According to DFT-PBEsol, tetragonal Mn1 Ni1 Ta2 (P4/mmm) (cell parameters taken from Ta₂MnRu) has an electronic density of states near the Fermi level (within about 0.2 eV) of 0.996 states/eV per atom and a mean magnitude of the group velocity on the Fermi surface of 2.995 10⁵ m/s.